Computed values

Q: What does PBEsol ΔSCF on r2SCAN geometries give for a nearest-neighbor N(S)–W(Mo) pair in 2H-MoS2 (2H polytype, at the measured lattice, charge -1, atom: Mo with 1 N at 2.03 Å and 5 S at 2.41 to 2.42 Å, 2.0 Å from the defect) (remark: such values missed their lab check, which had only other elements)?
A: The Mo 3d core-level binding energy shift from the defect-free crystal is -0.38 eV.

Task: estimate the r2SCAN ΔSCF on HSE06+D3(BJ) geometries result for a Mo atom (bonded to 5 S at 2.35 to 2.39 Å; 2.4 Å from the defect's centre; 3.0 Å into the monolayer MoS2 from the other interface) at an S vacancy (charge -1; spin moment 1 μB; 1.5 Å into the monolayer MoS2 from the interface) in a stack of monolayer MoS2 capped with amorphous SiO2 (remark: atoms' shifts narrowly missed their lab check; one small model of the interface; the mean of any spin-split line; includes a wider rearrangement of the stack; atoms move off their sites).
Answer: Mo 3d core-level shift vs. the average line in pristine monolayer MoS2 -0.79 eV